{"compound": "monoclinic HfO2", "space_group": "P21/c", "system": "interstitial Hf, charge +1, spin 1/2, about C1 symmetry, nucleus: O with 4 Hf at 2.11 to 2.23 Å, 2.14 Å from the atom with the most spin", "method": "PBEsol on HSE06 geometries", "isotropic part of the ¹⁷O hyperfine tensor [MHz]": 1.06, "¹⁷O dipolar hyperfine coupling T (A∥ = a_iso + 2T) [MHz]": -3.92, "¹⁷O C_Q [MHz]": 1.23, "Voronoi atomic spin population ρ [electrons]": 0.051}
{"compound": "polar orthorhombic (Pca21) ZrO2 with Si on 6.25% of the cation sites", "system": "clamped to the polar phase's (111) plane at -1% biaxial strain, in its own lowest orientation, one quasi-random Zr30Si2O64 cell", "method": "r²SCAN", "remark": "not checked against measurements", "smallest of the three pseudocubic lattice parameters [angstrom]": 5.046, "pseudocubic lattice parameter b_pc, with a_pc ≤ b_pc ≤ c_pc [angstrom]": 5.059, "maximum pseudocubic lattice parameter [angstrom]": 5.300}
{"compound": "pristine tungsten (110) substrate", "system": "surface W atom (bonded to 10 W, and to Cl and Al of the adsorbate; 0.1 Å above the adsorbate-free surface's top heavy atom) beside reacted AlMe2Cl (split into C2H6Al (on W) and Cl (on W)), coverage 0.88 × 10¹⁴ cm⁻²", "method": "PBEsol ΔSCF on r²SCAN+rVV10 geometries", "remark": "its lab check passed, but had no case like this; other products may be lower", "BE(W 4f7/2) relative to the Fermi edge with single-line experimental calibration [eV]": 31.27, "W 4f7/2 CLS relative to the substrate component [eV]": -0.12}
{"compound": "melt-quenched amorphous InGaZnO4 (quench rate 3 K/ps)", "system": "O atom (bonded to 2 In and 1 Zn; 2.52 Å from the defect) at interstitial H (charge -1; as a hydroxyl; nearest metals Zn at 2.4 Å, Ga at 2.5 Å, In at 2.6 Å, In at 2.7 Å and Zn at 3.0 Å)", "method": "HSE06 on r²SCAN geometries", "remark": "such values missed their lab check; a learned potential made the glass; it may ionize in a larger cell; metals trap two of the electrons, and in HSE06 such forms are almost never as stable as charge +1; includes a lasting rearrangement of the glass", "C_Q (e²qQ/h) of ¹⁷O [MHz]": 4.43}
{"compound": "gaseous RuMe⁻", "system": "triplet, anion of: methylruthenium", "method": "ωB97M-V//ωB97X-D3(BJ)", "remark": "the singlet is spin-contaminated, so the true gap is probably about twice this; spin-contaminated", "E(singlet) − E(triplet) [eV]": 0.51}
{"compound": "Si-site C at the coherently matched interface of TiSi2(001) (C54 structure) with SiO2(0001) (α-quartz, O termination)", "system": "substituting for Si 1.2 Å from the interface plane, one solute atom per 0.59 nm², matched at 1:1 surface cells, rotated by 0.1°, SiO2 strained by -2.9% and -3.4%, with a the shortest axis and c the longest", "method": "r²SCAN", "remark": "not checked against measurements; an idealized interface, with no sites tried inside the SiO2; the solute relaxes over 1 Å off that site", "segregation energy relative to a substitutional site in bulk TiSi2 (negative = favorable segregation) [eV]": -2.96}
{"compound": "a-In–Ga–Zn–O with cation ratio In:Ga:Zn = 4:1:1", "system": "hydroxyl's O at interstitial H (charge +1)", "method": "r²SCAN with half a core hole", "remark": "such values missed their lab check; a learned potential made the glass; some sites aren't minima in HSE06; some sites include a lasting rearrangement of the glass", "O K-edge XAS onset energy averaged over the 5 sites coordinated by 3 In (at a cross section of 0.25 Mb, broadened by 1 eV, aligned to the experimental ZnO peak) [eV]": 533.25, "spectral center of mass of the oxygen K-edge XAS within 528–548 eV, after 1 eV broadening and alignment to the measured ZnO peak, mean over 16 sites [eV]": 539.97, "O K-edge XANES centroid energy (min. of 16 sites, range 528–548 eV, broadening 1 eV, calibrated to the expt. ZnO peak) [eV]": 539.53, "maximum over 16 sites of the intensity-weighted mean energy of the O K-edge absorption in the 528–548 eV range, with 1 eV broadening and calibration to the measured ZnO peak [eV]": 540.50, "1σ spread of the O K-edge absorption centroid over 16 sites [eV]": 0.26, "mean O K-edge centroid energy for O bonded to 2 In (3 sites, 528–548 eV window, 1 eV broadening, calibrated against the experimental ZnO peak) [eV]": 539.87}
{"compound": "clean (111) surface of copper", "system": "inhibitor layer of CF3COOH (bound by CF3COOH → C2O2F3* + ½ H2), supercell area of 1.48 nm²", "method": "rev-vdW-DF2//r²SCAN+rVV10", "remark": "r2SCAN+rVV10 missed its lab check on layers' densities and losses", "stepwise reaction energy per added molecule for a coverage increase from 4 to 4.7 molecules/nm² [eV]": -0.62, "stepwise reaction energy per added molecule for a coverage increase from 4.7 to 5.4 molecules/nm² [eV]": -0.36, "stepwise reaction energy per added molecule for a coverage increase from 5.4 to 6.1 molecules/nm² [eV]": -0.55, "stepwise reaction energy per added molecule for a coverage increase from 6.1 to 6.7 molecules/nm² [eV]": 2.74}
{"compound": "Ge", "space_group": "Fd-3m", "system": "Frank partial of vacancy type, Burgers vector 1/3⟨111⟩, line along ⟨110⟩, fault plane (111), core structure: 5/7 ring, with every atom fourfold, dipole array with cores 17 Å apart", "method": "dielectric-dependent r²SCAN hybrid on r²SCAN geometries", "remark": "the same calculation in r2SCAN missed its lab check; the cell has little or no gap, so it may not be converged; an electronic state is unsure; the structures' cores lie at unlike spacings", "excess core energy per unit length over the most stable r2SCAN core structure [eV/Å]": 0.053}
{"compound": "gas-phase reaction Ir(MeCp)(chd) → IrH(chd) + cyclo[C(CH2)CHCHCHCH]", "system": "chd: 1,3-cyclohexadiene", "method": "transition-state theory on CCSD(T)//PBE0-D3(BJ) with Lindemann falloff", "remark": "the same calculation in ωB97M-V missed its lab check on main-group rates; the saddle lies below the separated products; a bond opens before this saddle, over an unknown barrier", "log k upper limit (base 10, k in s⁻¹) at 300 °C and 100 Pa N2": -13.8}
{"compound": "the reaction CH2C(O)O* + O* → CHC(O)O* + OH* on Rh(211)", "method": "rev-vdW-DF2", "stretched C-H bond length in the TS geometry (bond breaking) [angstrom]": 1.43, "TS H···O distance (bond formation) [angstrom]": 1.25, "ν‡ (magnitude of the imaginary frequency, fixed slab) [1/cm]": 1616, "q_ads(TS), net Bader charge [e]": -1.42, "ZPE correction to E_a,fwd [eV]": -0.17}
{"compound": "amorphous TiO2 with 4.1 OH per nm²", "system": "reaction O-H* + MoCl5 → O-MoCl4* + HCl at a full inhibitor layer of acetylacetone (enol) (bound by Hacac + OH* → C5H7O2* + H2O; 2.0 per nm²), less one molecule per cell,, 1.46 nm² cell, gas at 10 Pa", "method": "transition-state theory on HSE06-D3(BJ)//r²SCAN+rVV10", "remark": "not checked against measurements; one patch of a glass that a learned potential made; with estimated vibrations", "activation energy for reaction out of the adsorbed state from the Arrhenius equation at 400 °C [eV]": 0.10, "decadic logarithm of the rate coefficient in s⁻¹ for reaction out of the adsorbed state at 400 °C": 12.5, "log10 of the backward rate constant (s⁻¹) at 400 °C": 11.7, "log10 of the reaction probability per impingement at T = 400 °C": 0.0}
{"compound": "nitrided SiO2/4H-SiC(11-20)", "system": "Si atom (bonded to 1 O at 1.63 Å, 2 C at 1.78 to 1.91 Å and 1 N at 1.79 Å; 1.8 Å from the defect's centre; 0.8 Å into the 4H-SiC from the interface) at a C dangling bond (backed by three Si) (charge -1; 0.7 Å into the 4H-SiC from the interface) in a stack", "method": "HSE06 ΔSCF", "remark": "atoms' shifts narrowly missed their lab check; one small model of the interface; the frozen core made Si's shifts 12% too large in test molecules", "defect-induced shift in the Si 2p binding energy of the same atom [eV]": -1.10}
{"compound": "interstitial Cu atom in a-SiOₓ (x = 1.75)", "system": "mean over the most stable site of each cell", "method": "HSE06 on r²SCAN geometries", "remark": "not checked against measurements; the glass is a bond-switching model; charge or spin leaves the guest in some cells; an electronic state is unsure; inside a band", "(2+/+) charge transition level above the VBM [eV]": -0.47}
{"compound": "second intermediate in the aqueous cleavage of the Si-O bond of Si(CH3)(OH)2-OSi(OH)3 (a cluster model of a low-k organosilicate) by HF with H3O⁺", "system": "3 further explicit waters, etchant at 1 mol/L, its parts already together, associative path; at this point: adduct", "method": "B3LYP-D4/C-PCM", "Si-O bond distance (bond to the leaving group) [angstrom]": 1.970, "d(Si–F) of the new bond [angstrom]": 1.683, "angle between the newly bound group and the leaving group at the reaction center [deg]": 171}
{"compound": "non-crystalline In-Zn oxide of metal composition In:Zn = 1:1", "system": "In atom (bonded to 5 O at 2.08 to 2.33 Å), defect-free quenched configuration #3", "method": "LAK on r²SCAN geometries", "remark": "such values missed their lab check, which had only other elements; a learned potential made the glass; the sign means little, as η is near 1", "¹¹⁵In NMR quadrupolar coupling parameter C_Q [MHz]": -283}
{"compound": "intermetallic Y2Ni2In", "space_group": "Cmmm, orthorhombic", "system": "r2SCAN-relaxed structure, c < a < b", "method": "r²SCAN + Boltzmann transport with a constant relaxation time", "remark": "this method missed its lab check on Hall coefficients for a constant mean free path; a component's sign depends on the scattering that is assumed; so anisotropic that a polycrystal's value can lie far from the mean", "low-field Hall coefficient R_0 for H ∥ a at T = 295 K [×10⁻¹⁰ m³/C]": -2.64, "ordinary low-field Hall coefficient R_H for B ∥ b at 295 K (negative for electrons) [×10⁻¹⁰ m³/C]": -0.149, "initial slope dρ_H/dB of the ordinary Hall resistivity at 295 K for B ∥ c (negative if electron-like) [×10⁻¹⁰ m³/C]": -1.22, "direction-averaged ordinary low-field Hall coefficient R_H at 295 K (negative for electrons) [×10⁻¹⁰ m³/C]": -1.34}
{"compound": "hydroxylated monoclinic ZrO2(-111), with 4.5 bridging OH per nm²", "system": "reaction O-H* + Ru(EtCp)2 → O-Ru(EtCp)* + EtCpH (Ru(EtCp)2 = bis(ethylcyclopentadienyl)ruthenium) at a full inhibitor layer of acetylacetone (enol) (bound by Hacac + OH* → C5H7O2* + H2O; 3.0 per nm²), less one molecule per cell,, 1.33 nm² cell, gas at 10 Pa", "method": "transition-state theory on optB88-vdW//r²SCAN+rVV10", "remark": "not checked against measurements; no saddle was found; the products lie above the transition state; the reference layer relaxed to a lower form; with estimated vibrations", "log10 of the net rate per site in s⁻¹ at 150 °C, ignoring competing reactions": -11.4, "log10 of the net rate per site in s⁻¹ at 250 °C, ignoring competing reactions": -9.5, "log10 of the net rate per site in s⁻¹ at 350 °C, ignoring competing reactions": -8.3}
{"compound": "aqueous cleavage of the B-O bond of [B(OH)F2-OSiH3]⁻ (a cluster model of borosilicate glass) by water (helped by H3PO4)", "system": "with 3 extra water molecules treated explicitly, 1 mol L⁻¹ etchant, via a dissociative pathway", "method": "LC-ωPBE-D3(BJ)/SMD//B3LYP-D4", "remark": "this method missed its lab check", "ΔG_RC relative to isolated reactants (T = 25 °C) [kJ mol⁻¹]": 5.8, "Gibbs energy of the first transition state relative to the separated reactants (B-O breaks and H transfer, 25 °C) [kJ/mol]": 77.9, "ΔG of INT relative to isolated reactants at 25 °C (bond broken, vacated site empty) [kJ mol⁻¹]": 65.7, "Gibbs free energy of the product complex relative to the separated reactants at 25 °C [kJ mol⁻¹]": 13.7}
{"compound": "organosilicate glass (SiCOH) with one methyl group to three Si (modelled as Si30C10O55H30)", "system": "one CH4 molecule, at one cell's lowest site, centred 2.52 Å from the nearest atom of the undisturbed glass, closest contact H to H 2.38 Å", "method": "PBE0-D3(BJ) on r²SCAN+rVV10 geometries", "remark": "not checked against measurements; the glass is a bond-switching model", "energy of solution from the gas phase (negative if energetically favourable) [eV]": -0.29}
{"compound": "4H-SiC", "system": "B_i, 4H phase, 0 charge state, spin-1/2 state, near-Cs symmetry", "method": "DD-PBE0 on HSE06 geometries", "remark": "this charge is never the stable one", "integrated spin density summed over all B sites [electrons]": 0.07, "integrated spin density summed over all C sites [electrons]": 0.62, "integrated spin density summed over all Si sites [electrons]": 0.30}
{"compound": "reaction of HF with SiHF(GeH3)2 in water to give SiHF2(GeH3) and GeH4", "system": "un-ionized molecules at 1 M in pure water, without explicit solvation", "method": "r²SCAN-D4/SMD//B3LYP-D4", "remark": "checked against only a few measurements; the continuum hydrates HF too weakly", "change in Gibbs energy on reaction at 25 °C [kJ mol⁻¹]": -122.2}
{"compound": "thermal ALD of RuSi on Ru/Si-terminated CsCl-type RuSi(110) from Ru(dmbd)(CO)3, then Si3H8", "system": "doses: 10 Pa for 2 s then 100 Pa for 10 s, with 5 s purges, dmbd: 2,3-dimethylbutadiene", "method": "a mean-field microkinetic model on rev-vdW-DF2 (worse than guessing on published processes)", "remark": "this model missed its lab check; growth from the precursor alone may be false; the model has no sink for the precursor's carbon, so any that stays limits growth; no growth of RuSi, with solid C favoured; that may be false, as this functional puts deposition too far uphill; not yet steady", "net growth per cycle (GPC) of Ru at 300 °C [atoms/nm²]": 0.012, "net growth per cycle (GPC) of Si at 300 °C [atoms/nm²]": 0.018}
{"compound": "additional F atom in a-TiSi", "system": "average over structural realizations", "method": "r²SCAN", "remark": "not checked against measurements; a site's energy may be too low, if the glass itself settled; a most stable site has a host atom moved to another place, and a lower one may have been missed; a learned potential made the glass", "zero-point correction to the solution energy at the most stable site (from F2 gas) [eV]": 0.03}